Simulation summary

DFT (PBE) run on cubic Ga4SbAs3 [P-43m] (remark: doubtful) finished: shear modulus (Hill average) = 33.20 GPa, Young's modulus (Hill average) = 83.43 GPa, elastic constant C11 = 89.32 GPa, elastic constant C12 = 40.96 GPa, elastic constant C44 = 41.06 GPa, Poisson's ratio (Hill average) = 0.256
MACE-MPA-0 (machine-learned potential) run on tetragonal Ag8O3S [P-42m] (remark: doubtful: it relaxed to a cell whose proportions differ from the given one's by over 8%) finished: shear modulus (Hill average) = 3.51 GPa, Young's modulus (Hill average) = 10.33 GPa, elastic constant C11 = 62.70 GPa, elastic constant C12 = 56.43 GPa, elastic constant C13 = 53.83 GPa, elastic constant C33 = 57.87 GPa
DFT (PBE) run on rhombohedral Pb2HfZrO6 (lead hafnium zirconium oxide) [R3m] finished: shear modulus (Hill average) = 56.53 GPa, Young's modulus (Hill average) = 147.2 GPa, elastic constant C11 = 228.6 GPa, elastic constant C12 = 95.36 GPa, elastic constant C13 = 74.58 GPa
vdW-DF-C09 run on cubic PbTiO3 [Pm-3m], started as Pm-3m finished: shear modulus (Hill average) = 104.6 GPa, Young's modulus (Hill average) = 266.1 GPa, Poisson's ratio (Hill average) = 0.272, longitudinal speed of sound in a polycrystal = 6.360 km/s, transverse speed of sound in a polycrystal = 3.561 km/s [experiment: PbTiO3 (P4mm): Young's modulus = 81 GPa (298 K); PbTiO3 (perovskite, P4mm): Poisson's ratio = 0.2 (ceramic, approximate)]
GFN1-xTB (tight binding) run on cubic Al4As3P [P-43m] finished: shear modulus (Hill average) = 30.47 GPa, Young's modulus (Hill average) = 79.69 GPa, elastic constant C11 = 95.30 GPa, elastic constant C12 = 56.06 GPa, elastic constant C44 = 40.92 GPa, Poisson's ratio (Hill average) = 0.308
PET-OMat-S+D3(BJ) (machine-learned potential) run on half-Heusler LuNiBi [F-43m] finished: shear modulus (Hill average) = 61.52 GPa, Young's modulus (Hill average) = 150.6 GPa, elastic constant C11 = 187.1 GPa, elastic constant C12 = 43.00 GPa, elastic constant C44 = 55.37 GPa, Poisson's ratio (Hill average) = 0.224
DFT (PBEsol) run on orthorhombic In3P2As [Imm2] finished: shear modulus (Hill average) = 30.33 GPa, Young's modulus (Hill average) = 78.38 GPa, Poisson's ratio (Hill average) = 0.292, Vickers hardness (empirical estimate) = 4.579 GPa, longitudinal speed of sound in a polycrystal = 4.515 km/s
SevenNet-0 (machine-learned potential) run on tetragonal Ba4PbO5 (barium lead oxide) [I4/mmm] finished: shear modulus (Hill average) = 30.36 GPa, Young's modulus (Hill average) = 78.86 GPa, elastic constant C11 = 103.3 GPa, elastic constant C12 = 48.05 GPa, elastic constant C13 = 44.13 GPa, elastic constant C33 = 108.7 GPa
MACE-MPA-0 (machine-learned potential) run on trigonal Mo2HfC2Si [P3m1] finished: shear modulus (Hill average) = 84.03 GPa, Young's modulus (Hill average) = 220.4 GPa, elastic constant C11 = 329.6 GPa, elastic constant C12 = 144.8 GPa, elastic constant C13 = 140.3 GPa, elastic constant C33 = 257.2 GPa
PET-OMAD-S (machine-learned potential) run on orthorhombic TiHfSiGe [Pmm2] finished: shear modulus (Hill average) = 46.96 GPa, Young's modulus (Hill average) = 125.0 GPa
PET-OMAD-S (machine-learned potential) run on La2AgZnSb4 [P-4m2] finished: shear modulus (Hill average) = 26.67 GPa, Young's modulus (Hill average) = 70.13 GPa, elastic constant C11 = 101.9 GPa, elastic constant C12 = 53.06 GPa, elastic constant C13 = 47.20 GPa, elastic constant C33 = 76.70 GPa
DFT-LDA run on tetragonal BaSnO2 (barium tin oxide) [P4mm] finished: shear modulus (Hill average) = 35.16 GPa, Young's modulus (Hill average) = 90.86 GPa, elastic constant C11 = 129.6 GPa, elastic constant C12 = 94.94 GPa, elastic constant C13 = 58.19 GPa
Stillinger-Weber (force field) run on monoclinic Zn10SSe8Te [Cm] finished: shear modulus (Hill average) = 30.34 GPa, Young's modulus (Hill average) = 79.68 GPa, Poisson's ratio (Hill average) = 0.313, longitudinal speed of sound in a polycrystal = 4.632 km/s, transverse speed of sound in a polycrystal = 2.417 km/s, elastic Debye temperature = 282.7 K
PET-OMat-S+D3(BJ) (machine-learned potential) run on half-Heusler PtTiGe [F-43m] finished: shear modulus (Hill average) = 49.22 GPa, Young's modulus (Hill average) = 133.9 GPa, elastic constant C11 = 198.1 GPa, elastic constant C12 = 140.8 GPa, elastic constant C44 = 70.75 GPa, Poisson's ratio (Hill average) = 0.360
DFT (PBEsol) run on trigonal InAlSb2 (indium aluminum antimonide) [P3m1] finished: shear modulus (Hill average) = 24.58 GPa, Young's modulus (Hill average) = 63.03 GPa, elastic constant C11 = 85.57 GPa, elastic constant C12 = 31.99 GPa, elastic constant C13 = 26.85 GPa
PET-OMAD-S (machine-learned potential) run on trigonal Au-Cu-Sn compound AuCuSn2 [P-3m1] finished: shear modulus (Hill average) = 28.22 GPa, Young's modulus (Hill average) = 76.22 GPa, elastic constant C11 = 110.9 GPa, elastic constant C12 = 72.55 GPa, elastic constant C13 = 62.44 GPa, elastic constant C33 = 152.0 GPa
PET-OMat-S (machine-learned potential) run on Zr4InAlC2 [P-6m2] finished: shear modulus (Hill average) = 77.71 GPa, Young's modulus (Hill average) = 189.7 GPa, elastic constant C11 = 228.1 GPa, elastic constant C12 = 66.93 GPa, elastic constant C13 = 51.96 GPa, elastic constant C33 = 222.1 GPa
PET-OMat-S (machine-learned potential) run on tetragonal Na4VO4 (sodium vanadium oxide) [I-4] finished: shear modulus (Hill average) = 16.42 GPa, Young's modulus (Hill average) = 42.44 GPa, elastic constant C11 = 47.75 GPa, elastic constant C12 = 27.26 GPa, elastic constant C13 = 25.33 GPa, elastic constant C33 = 55.53 GPa
MACE-MPA-0 (machine-learned potential) run on CuFePt2F12 [P-1] finished: shear modulus (Hill average) = 22.03 GPa, Young's modulus (Hill average) = 54.64 GPa
SevenNet-l3i5 (machine-learned potential) run on rhombohedral HfCaO2F2 [R3m] finished: shear modulus (Hill average) = 58.36 GPa, Young's modulus (Hill average) = 151.4 GPa, elastic constant C11 = 214.0 GPa, elastic constant C12 = 105.0 GPa, elastic constant C13 = 82.67 GPa, elastic constant C33 = 168.2 GPa
PET-OMat-S (machine-learned potential) run on monoclinic PbGe3Se4 [Cm] finished: shear modulus (Hill average) = 16.45 GPa, Young's modulus (Hill average) = 42.05 GPa, Poisson's ratio (Hill average) = 0.278, longitudinal speed of sound in a polycrystal = 2.999 km/s, transverse speed of sound in a polycrystal = 1.663 km/s, elastic Debye temperature = 186.5 K
SevenNet-l3i5 (machine-learned potential) run on rhombohedral Al2PAs [R3m] finished: shear modulus (Hill average) = 35.63 GPa, Young's modulus (Hill average) = 92.68 GPa, elastic constant C11 = 137.1 GPa, elastic constant C12 = 56.74 GPa, elastic constant C13 = 43.52 GPa, elastic constant C33 = 136.1 GPa
PET-OMat-S (machine-learned potential) run on tetragonal Sc-Co-Al compound ScCo4Al8 [I4/mmm] finished: shear modulus (Hill average) = 77.03 GPa, Young's modulus (Hill average) = 192.5 GPa, elastic constant C11 = 266.7 GPa, elastic constant C12 = 69.94 GPa, elastic constant C13 = 55.49 GPa, elastic constant C33 = 257.3 GPa
PET-OMat-S (machine-learned potential) run on CoCu [Pmmn] finished: shear modulus (Hill average) = 67.73 GPa, Young's modulus (Hill average) = 178.9 GPa, Poisson's ratio (Hill average) = 0.320, longitudinal speed of sound in a polycrystal = 5.345 km/s, transverse speed of sound in a polycrystal = 2.748 km/s, elastic Debye temperature = 407.8 K
PET-MAD-S 1.6 (machine-learned potential) run on orthorhombic ZrTi7N4 (zirconium titanium nitride) [Amm2] finished: shear modulus (Hill average) = 102.1 GPa, Young's modulus (Hill average) = 260.7 GPa
SevenNet-l3i5+D3(BJ) (machine-learned potential) run on SnPtS4 [P2/m] finished: shear modulus (Hill average) = 24.45 GPa, Young's modulus (Hill average) = 61.66 GPa, Poisson's ratio (Hill average) = 0.261
PET-OMat-S (machine-learned potential) run on trigonal BaCa2S3 (barium calcium sulfide) [P-3m1] finished: shear modulus (Hill average) = 31.69 GPa, Young's modulus (Hill average) = 78.60 GPa, elastic constant C11 = 87.66 GPa, elastic constant C12 = 28.66 GPa, elastic constant C13 = 33.03 GPa, elastic constant C33 = 89.48 GPa
MACE-MPA-0 (machine-learned potential) run on In4NAsSb2 [R3m] finished: shear modulus (Hill average) = 6.44 GPa, Young's modulus (Hill average) = 18.49 GPa, elastic constant C11 = 56.46 GPa, elastic constant C12 = 51.40 GPa, elastic constant C13 = 32.75 GPa, elastic constant C33 = 78.98 GPa
DFT (PBEsol) run on Sr3NBi [Pm-3m] finished: shear modulus (Hill average) = 39.83 GPa, Young's modulus (Hill average) = 93.56 GPa, elastic constant C11 = 103.9 GPa, elastic constant C12 = 19.92 GPa, elastic constant C44 = 38.45 GPa
DFT (PBEsol) run on monoclinic Mg4TiSnO8 (magnesium titanium tin oxide) [P2/m] finished: shear modulus (Hill average) = 90.38 GPa, Young's modulus (Hill average) = 224.6 GPa, Poisson's ratio (Hill average) = 0.243, longitudinal speed of sound in a polycrystal = 7.809 km/s, transverse speed of sound in a polycrystal = 4.552 km/s
GFN1-xTB (tight binding) run on rhombohedral AlIn6P5As2 [R3m] finished: shear modulus (Hill average) = 21.27 GPa, Young's modulus (Hill average) = 57.37 GPa, elastic constant C11 = 93.09 GPa, elastic constant C12 = 50.95 GPa, elastic constant C13 = 43.41 GPa, elastic constant C33 = 107.0 GPa
MACE-MPA-0 (machine-learned potential) run on B3Al3As3Bi2Sb [Cm] finished: shear modulus (Hill average) = 29.90 GPa, Young's modulus (Hill average) = 78.31 GPa, Poisson's ratio (Hill average) = 0.309, longitudinal speed of sound in a polycrystal = 4.413 km/s, transverse speed of sound in a polycrystal = 2.319 km/s, elastic Debye temperature = 276.2 K